Computed values

According to r²SCAN, from the Fermi surface, ZrRuSb [F-43m] has a mean intraband plasma frequency of 4.12 eV.
At the r²SCAN, from the Fermi surface level, LaYSe4 [P4mm] shows a mean intraband plasma frequency of 5.19 eV.
According to r²SCAN, from the Fermi surface, Ba3InN [C2/m] has a mean intraband plasma frequency of 1.44 eV.
At the r²SCAN, from the Fermi surface level, CaHgSn [P63mc] shows a mean intraband plasma frequency of 1.53 eV.
According to r²SCAN+rVV10, from the Fermi surface, Y3Hg5 [P-62m] has a mean intraband plasma frequency of 4.47 eV.
According to r²SCAN+rVV10, from the Fermi surface, KCu6S2 [I4/mmm] has a mean intraband plasma frequency of 3.10 eV.
At the r²SCAN+rVV10, from the Fermi surface level, Ta2BSe2 [R-3m] shows a mean intraband plasma frequency of 3.99 eV.
According to r²SCAN+rVV10, from the Fermi surface, Cs2NiP [P-6m2] has a mean intraband plasma frequency of 2.91 eV.
According to r²SCAN, from the Fermi surface, Li11Ge2Si2 [C2/m] has a mean intraband plasma frequency of 3.02 eV.
According to r²SCAN+rVV10, from the Fermi surface, YCI [C2/m] has a mean intraband plasma frequency of 2.94 eV.
At the r²SCAN+rVV10, from the Fermi surface level, NdTmSbTe3 [Pmm2] shows a mean intraband plasma frequency of 4.93 eV.
According to r²SCAN+rVV10, from the Fermi surface, Sr3Hg11Te2 [R-3m] has a mean intraband plasma frequency of 4.10 eV.
According to r²SCAN+rVV10, from the Fermi surface, ThPd2H [I4/mmm] has a mean intraband plasma frequency of 3.97 eV.
According to r²SCAN, from the Fermi surface, Sr5Sn3 [I4/mcm] has a mean intraband plasma frequency of 0.56 eV.
At the r²SCAN, from the Fermi surface level, Ba2Ni3P3H [P4/mmm] shows a mean intraband plasma frequency of 4.17 eV.
At the r²SCAN+rVV10, from the Fermi surface level, Ba2N2Cl [C2/c] shows a mean intraband plasma frequency of 2.45 eV.
According to r²SCAN, from the Fermi surface, FeAu3 [P4/mmm] has a mean intraband plasma frequency of 4.26 eV.
According to r²SCAN, from the Fermi surface, ScMo2B4 [Immm] has a mean intraband plasma frequency of 4.44 eV.
At the r²SCAN, from the Fermi surface level, CaIr2B2 [Fddd] shows a mean intraband plasma frequency of 2.44 eV.
At the r²SCAN+rVV10, from the Fermi surface level, KTi4S8 [I4/m] shows a mean intraband plasma frequency of 1.74 eV.
According to r²SCAN, from the Fermi surface, Rh4Sn7 [I4mm] has a mean intraband plasma frequency of 3.79 eV.
At the r²SCAN+rVV10, from the Fermi surface level, CoNbTe2 [Cmce] shows a mean intraband plasma frequency of 1.63 eV.
At the r²SCAN, from the Fermi surface level, LaPtSi3 [I4mm] shows a mean intraband plasma frequency of 4.51 eV.
At the r²SCAN, from the Fermi surface level, FePdH2 [P-4m2] shows a mean intraband plasma frequency of 2.82 eV.
According to r²SCAN, from the Fermi surface, KPt4P2 [Cmmm] has a mean intraband plasma frequency of 3.16 eV.
At the r²SCAN, from the Fermi surface level, W2MnB2 [P4/mbm] shows a mean intraband plasma frequency of 4.08 eV.
According to r²SCAN, from the Fermi surface, Pd5HgSe [P4/mmm] has a mean intraband plasma frequency of 2.97 eV.
At the r²SCAN+rVV10, from the Fermi surface level, Cs3Tl5 [P4/mmm] shows a mean intraband plasma frequency of 2.01 eV.
At the r²SCAN+rVV10, from the Fermi surface level, CaZn2 [Imma] shows a mean intraband plasma frequency of 4.67 eV.
According to r²SCAN+rVV10, from the Fermi surface, Ca2Si2I [P63/mmc] has a mean intraband plasma frequency of 4.09 eV.
According to r²SCAN, from the Fermi surface, RuCuBe2 [Fm-3m] has a mean intraband plasma frequency of 5.94 eV.
According to PBEsol, from the Fermi surface, PaWBeB [P212121] has a mean intraband plasma frequency of 1.87 eV.